DFT results

[r2SCAN] Ir1 Ni2 Zr5 (space group I4/mcm): width of the energy range where the principal components of Re ε differ in sign = 0.00 eV, interband ε2 averaged over 800–2500 nm = 56
[r2SCAN] Sr8Rh2P (space group C2/m): stiffness matrix element C44 = 8.6 GPa, stiffness matrix element C55 = 14.2 GPa, stiffness matrix element C66 = 16.1 GPa, stiffness matrix element C15 = -5.1 GPa, stiffness matrix element C25 = 0.7 GPa, stiffness matrix element C35 = 1.4 GPa
[r2SCAN+rVV10] As1 O3 Y1 (space group R-3): closest As–O contact distance = 1.79 Å, closest Y–O contact distance = 2.16 Å
[r2SCAN] Ni12SiSb3 (space group P4/mmm): width of the energy range where the principal components of Re ε differ in sign = 0.00 eV, interband ε2 averaged over 800–2500 nm = 39
[r2SCAN] As4 Co1 Ni1 (space group P2/m): closest Co–As contact distance = 2.31 Å, closest Ni–As contact distance = 2.36 Å
[r2SCAN] Ag6 Al1 Zn4 (space group Cmcm): V/N = 16.1 Å³/atom
[r2SCAN+rVV10] CdIBr (space group P3m1): closest Cd–Br contact distance = 2.83 Å, closest Cd–I contact distance = 2.96 Å
[r2SCAN] Pt3Zn7 (space group C2/m): electronic density of states N(EF) with SO coupling = 0.30 per eV per atom, SOC-corrected cohesive energy = 3.00 eV/atom
[r2SCAN+rVV10] Cl6 Rb1 Ta1 (space group C2/c): E_hull = 0.0 meV per atom, cohesive energy = 4.02 eV/atom, D_calc = 3.73 g/cm^3, formation energy per atom including spin-orbit coupling = -1.892 eV/atom [measured: Cl6 Rb1 Ta1 (phase not stated): formation enthalpy = -1363.9 kJ/mol (single crystal, 298 K)]
[r2SCAN+U] Fe1 O6 Pu1 Tl1 (space group C2/c): absolute local spin moment on Fe including SOC = 3.92 μ_B, absolute local spin moment on Pu including SOC = 1.88 μ_B
[r2SCAN+U+rVV10] Co1 I1 O2 Sb1 (space group P21/m): E_form = -1.04 eV/atom
[r2SCAN] H2 Mo1 Np1 O6 (space group P-1): density-of-states mass of conduction electrons = 3.1 mₑ, Nc at 300 K = 1.4e+20 cm^-3, energy difference from the first conduction band to the next with the same spin = 0.42 eV, energy offset to the CBM of the other spin channel = 0.27 eV, mh* = 3.0 mₑ, density of states effective mass of holes = 4.7 mₑ
[r2SCAN+U] Mn1 O7 Te1 V2 (space group P-1): effective mass of electrons = 13.00 mₑ
[r2SCAN] F1 Ga1 O6 P2 (space group C2/c): Ga-site Vzz = 8.89 ×10²¹ V/m², gallium electric field gradient (EFG) asymmetry parameter = 0.08, magnitude of CQ(Ga) = 36.8 MHz, highest Ga NQR frequency = 18.4 MHz, P-site Vzz = -5.39 ×10²¹ V/m², phosphorus electric field gradient (EFG) asymmetry parameter = 0.95
[r2SCAN] Gd3Co11B4 (space group P6/mmm): V/N = 11.9 Å³/atom
[r2SCAN] Co5 Mn1 Zn2 (space group I4/mmm): E_form = -0.02 eV/atom